Computed values

We ran PBEsol on the band of the Si-O stretch of OH bonded to Hf and Si (mixed with the motion of the slab's own bonds; one mode per cell) at the reacting site after the step Hf-O-H* + HfCl4 → Hf-O-HfCl3* + HCl (earlier: HfCl4 binds at O-H and loses Cl as HCl, then H2O replaces the grafted group's Cl with OH, releasing HCl (three times)) on α-cristobalite SiO2(101) with 4.9 single silanols per nm² (1.6 nm² cell) (remark: not checked against measurements; the product may have lower forms; less sure, as it couples to atoms that were held; rough, from few k-points) and found that its infrared intensity (per cell, summed over both in-plane directions) is 240 km/mol.

When the gas-phase reaction MoO2Cl2 + HF → MoO2FCl + HCl is calculated with PBE0-D3(BJ) (remark: not checked against measurements), the reaction enthalpy at 298 K is 7.1 kJ/mol and the reaction entropy at 298 K and 1 bar is 8 J/(mol K).